Computed values

Within r²SCAN ΔSCF on r²SCAN+rVV10 geometries, a C atom (in C6H18N3Ti; bonded to 3 H and N; one of 6 alike) of the adsorbed product of the step O-H* + Ti(NMe2)4 → O-Ti(NMe2)3* + HNMe2 on amorphous InGaZnO4 with 6.9 OH groups/nm² (coverage 0.86 × 10¹⁴ cm⁻²) (remark: not checked against measurements; one small patch, and a learned potential made the glass; the surface is metastable, as it has a lower form; the product may have lower forms) is found to have a C 1s core-level shift (CLS) referenced to C bonded to 3 H and N in a free Ti(NMe2)4 molecule of -0.66 eV, an initial-state part of the C 1s shift (relative to C bonded to 3 H and N in gaseous Ti(NMe2)4) of 0.22 eV and a final-state (screening) part of the C 1s shift (relative to C bonded to 3 H and N in gaseous Ti(NMe2)4) of -0.88 eV.